trigonal BaMoSbO6 in P312, no. 149 by r2SCAN-L => density of states within about 0.2 eV of the Fermi level 0.298 states/eV per atom
Ru4Ir4Co, thin (100)-oriented layer, thickness t ≈ 8 Å (ordered-cell indices), Cu substitution at the outermost Ir sites by GGA-PBEsol => density of states within about 0.2 eV of the Fermi level 1.247 states/eV per atom, spin polarisation near the Fermi level -14.46 %, largest spin moment on one atom 1.195 μB
ScZrZn3, (010) film, about 13 Å thick (on the ordered crystal's own axes), with Lu for the outermost Sc by GGA-PBEsol => density of states within about 0.2 eV of the Fermi level 0.728 states/eV per atom
(100)-oriented monoclinic TiPt2Zn2 surface in C2/m, no. 12, 9.2 Å thick by HSEsol => density of states within about 0.2 eV of the Fermi level 0.492 states/eV per atom
(110)-oriented tetragonal CoCu2Al2 surface in I4mm, no. 107, 6.3 Å thick by r2SCAN+rVV10 => density of states within about 0.2 eV of the Fermi level 0.406 states/eV per atom, largest spin moment on one atom 1.545 μB
(100)-oriented tetragonal Rb2NaHgF6 surface in I4/m, no. 87, 9.2 Å thick by r2SCAN+SOC => density of states within about 0.2 eV of the Fermi level 0.868 states/eV per atom
PtNi2Cu3 in P-6m2, (11-20) surface, 7.7 Å film by r²SCAN => density of states within about 0.2 eV of the Fermi level 0.723 states/eV per atom, spin polarisation near the Fermi level -46.36 %, largest spin moment on one atom 0.765 μB
tetragonal Rh4Pt5Zn in P4/mmm, no. 123 by TM => density of states within about 0.2 eV of the Fermi level 1.480 states/eV per atom
Ti2PBi in P63/mmc, (11-20) surface, 9.1 Å film by EV93 => density of states within about 0.2 eV of the Fermi level 0.610 states/eV per atom
tetragonal KFeAs in P4/nmm, no. 129 by DFT-LDA => density of states within about 0.2 eV of the Fermi level 0.837 states/eV per atom, largest spin moment on one atom 0.000 μB
(110)-oriented cubic IrIn2 surface in Fm-3m, no. 225, 6.7 Å thick by r²SCAN (remark: doubtful) => density of states within about 0.2 eV of the Fermi level 0.474 states/eV per atom
(11-20)-oriented rhombohedral TaWMo4Al2 surface in R-3m, no. 166, 8.9 Å thick by HSE => density of states within about 0.2 eV of the Fermi level 0.696 states/eV per atom
IrAuSn4, thin (101)-oriented layer, film thickness ~11 Å, {111}-oriented with respect to the parent cubic axes by rMS-RPBEl => density of states within about 0.2 eV of the Fermi level 0.399 states/eV per atom
W3Cr in Fm-3m, (110) surface, 6.5 Å film by GGA-PBEsol (remark: doubtful) => density of states within about 0.2 eV of the Fermi level 0.974 states/eV per atom
hexagonal Zr3RhNi2Ga3 in P-62m, no. 189 by HISS => density of states within about 0.2 eV of the Fermi level 0.333 states/eV per atom
Mg4ZnIn5 in P4/mmm, (101) surface, 12.6 Å film by HISS (remark: doubtful) => density of states within about 0.2 eV of the Fermi level 0.338 states/eV per atom
rhombohedral V2AlN in R-3m, no. 166 by r2SCAN-L => density of states within about 0.2 eV of the Fermi level 1.052 states/eV per atom, mean Fermi velocity 2.340 10⁵ m/s
(10-10)-oriented hexagonal MgLaAg2 surface in P6_3/mmc, no. 194, 8.3 Å thick by GGA-PBEsol => density of states within about 0.2 eV of the Fermi level 0.800 states/eV per atom
hexagonal ScTaN2 in P6_3/mmc, no. 194 by r²SCAN => density of states within about 0.2 eV of the Fermi level 0.019 states/eV per atom
(110)-oriented tetragonal Hf2Pd3Ag surface in P4mm, no. 99, 9.7 Å thick by HSE => density of states within about 0.2 eV of the Fermi level 0.481 states/eV per atom
LaSnO, thin (100)-oriented layer, roughly 10 angstroms thick, using the ordered phase's crystallographic axes by HSE (remark: doubtful) => density of states within about 0.2 eV of the Fermi level 0.178 states/eV per atom
(110)-oriented monoclinic Sc2Zr3C4 surface in C2/m, no. 12, 12.5 Å thick by r2SCAN+SOC => density of states within about 0.2 eV of the Fermi level 0.390 states/eV per atom
Cu2P, thin (111)-oriented layer, roughly 12 angstroms thick by HLE17 => density of states within about 0.2 eV of the Fermi level 0.440 states/eV per atom
YScPd2, thin (110)-oriented layer, thickness of about 7 Å, with substitution of the outermost Pd by Ni by r²SCAN => density of states within about 0.2 eV of the Fermi level 0.624 states/eV per atom
(101)-oriented tetragonal AgCu4Zn5 surface in P4/mmm, no. 123, 11.2 Å thick by vdW-DF3-opt1 => density of states within about 0.2 eV of the Fermi level 0.267 states/eV per atom
tetragonal LaTiIr2Ga in I-4m2, no. 119 by OFR2 => density of states within about 0.2 eV of the Fermi level 0.807 states/eV per atom
(11-20)-oriented rhombohedral LaFe2Si surface in R-3m, no. 166, 8.1 Å thick by HSE => density of states within about 0.2 eV of the Fermi level 0.486 states/eV per atom, spin polarisation near the Fermi level -36.23 %, largest spin moment on one atom 2.966 μB
(010)-oriented monoclinic CoCu5Al4 surface in C2/m, no. 12, 4.0 Å thick by HSE (remark: doubtful) => density of states within about 0.2 eV of the Fermi level 0.383 states/eV per atom
AuIn3, thin (100)-oriented layer, thickness of about 10 Å, with substitution of the outermost In by Sn by HISS+SOC => density of states within about 0.2 eV of the Fermi level 0.390 states/eV per atom
Y3AlSe2, thin (001)-oriented layer, thickness t ≈ 13 Å (ordered-cell indices), La substitution at the outermost Y sites by optPBE-vdW => density of states within about 0.2 eV of the Fermi level 0.224 states/eV per atom
CaTaGe in P4/nmm by r2SCAN+SOC => density of states within about 0.2 eV of the Fermi level 0.479 states/eV per atom
V5Ge in Cmmm, (100) surface, 6.2 Å film by r2SCAN+D3(BJ)-ATM+SOC => density of states within about 0.2 eV of the Fermi level 1.157 states/eV per atom